DFT results

[SevenNet-l3i5 (machine-learned potential)] InAlSc₂N₄ (Pmm2), (001) in-plane biaxial strain of -0.8%: strain energy Es = 1.781 meV per atom, ⟨σ∥⟩ (tension positive) = -3.191 GPa
[PBE] cubic ZrBaO₃ (Pm3̄m), (111) in-plane biaxial strain of -1%: strain energy Es = 2.946 meV per atom, ⟨σ∥⟩ (tension positive) = -3.009 GPa
[PET-OMAD-S (machine-learned potential)] GaInS₃ (C2/m), (001) plane strained biaxially by +1%, remaining dimensions unchanged: strain energy Es = 1.945 meV per atom, ⟨σ∥⟩ (tension positive) = 1.406 GPa
[PBE+D3(BJ)] ordered GaTe₀.₅Se₀.₅ (P3̄m1), -2.4% axial strain in the [0001] direction: strain energy Es = 2.189 meV per atom, stress along the uniaxial loading direction (positive for tension) = -1.015 GPa
[PBE+D3(BJ)] W₃TaS₈ (Cm), (100) in-plane biaxial strain of -2%: strain energy Es = 13.21 meV per atom, ⟨σ∥⟩ (tension positive) = -6.081 GPa
[GFN1-xTB (tight binding)] ordered Sn₀.₂₅Ge₀.₁₂₅Si₀.₆₂₅ (R3m), (100) in-plane biaxial strain of +1%: strain energy Es = 1.779 meV per atom, ⟨σ∥⟩ (tension positive) = 1.207 GPa
[PET-OMat-S (machine-learned potential)] ordered Ga₀.₈Al₀.₂P (Imm2), (010) plane strained biaxially by -1.5%, remaining dimensions unchanged: strain energy Es = 5.790 meV per atom, ⟨σ∥⟩ (tension positive) = -3.040 GPa
[MACE-MPA-0 (machine-learned potential)] Al4PAs3 (Amm2), +3.6% shear strain between [001] and [010]: strain energy Es = 4.622 meV per atom, shear stress τ = 1.811 GPa
[MACE-MPA-0 (machine-learned potential)] ordered Sc₀.₅In₀.₅N (P4/mmm), shear strain of +1.12% between the [100] and [001] directions: strain energy Es = 0.575 meV per atom, shear stress τ = 1.341 GPa
[PET-OMat-S (machine-learned potential)] LaCuOS (P4/nmm), +1% biaxial strain in the (110) plane: strain energy Es = 1.338 meV per atom, ⟨σ∥⟩ (tension positive) = 1.255 GPa
[PBEsol] SnAg₂BaS₄ (I222), (001) in-plane biaxial strain of -0.5%: strain energy Es = 0.362 meV per atom, ⟨σ∥⟩ (tension positive) = -0.429 GPa
[r2SCAN] cubic perovskite ZnKF₃, -2.4% axial strain in the [001] direction: strain energy Es = 2.966 meV per atom, stress along the uniaxial loading direction (positive for tension) = -3.070 GPa
[rev-vdW-DF2] PtSn₃Se₈ (P3̄m1), (0001) in-plane biaxial strain of +1%: strain energy Es = 1.710 meV per atom, ⟨σ∥⟩ (tension positive) = 1.109 GPa
[PW91] Sb4SeTe5 (C2/m), -1% uniaxial strain along [100]: strain energy Es = 0.118 meV per atom, stress along the uniaxial loading direction (positive for tension) = -0.196 GPa
[PBEsol] Cd₅MgSe₃Te₃ (P3m1), +0.5% axial strain in the [0001] direction: strain energy Es = 0.103 meV per atom, stress along the uniaxial loading direction (positive for tension) = 0.264 GPa
[PBE+D3(BJ)] kesterite SnZnCu₂S₄, (001) in-plane biaxial strain of +2%: strain energy Es = 3.105 meV per atom, ⟨σ∥⟩ (tension positive) = 1.443 GPa
[LDA] MoWGeSi₃ (P4mm), (001) in-plane biaxial strain of +1.2%: strain energy Es = 5.905 meV per atom, ⟨σ∥⟩ (tension positive) = 5.754 GPa
[GFN1-xTB (tight binding)] Ga₂AlIn₃N₆ (P31m), +1.5% axial strain in the [0001] direction: strain energy Es = 1.364 meV per atom, stress along the uniaxial loading direction (positive for tension) = 1.950 GPa
[r2SCAN] chalcopyrite GaAgSe₂, (001) in-plane biaxial strain of -3.6%: strain energy Es = 11.52 meV per atom, ⟨σ∥⟩ (tension positive) = -2.124 GPa
[MACE-MPA-0 (machine-learned potential)] Nb6PtAu (Pm-3), -2.4% biaxial strain in the (001) plane: strain energy Es = 24.40 meV per atom, ⟨σ∥⟩ (tension positive) = -9.846 GPa
[PET-OMat-S (machine-learned potential)] zinc-blende ZnO, (111) in-plane biaxial strain of -1%: strain energy Es = 1.737 meV per atom, ⟨σ∥⟩ (tension positive) = -2.288 GPa
[MACE-MPA-0 (machine-learned potential)] ordered In₁.₅Al₀.₅O₃ (R3), (0001) in-plane biaxial strain of +1.2%: strain energy Es = 3.651 meV per atom, ⟨σ∥⟩ (tension positive) = 4.047 GPa
[PET-OMAD-S (machine-learned potential)] ordered In₀.₈₇₅Al₀.₁₂₅As (Pmm2), (001) plane strained biaxially by +4.5%, remaining dimensions unchanged: strain energy Es = 38.23 meV per atom, ⟨σ∥⟩ (tension positive) = 4.472 GPa
[PBEsol] MgZnTe2 (P3m1), +3% biaxial strain in the (11-20) plane: strain energy Es = 12.21 meV per atom, ⟨σ∥⟩ (tension positive) = 2.154 GPa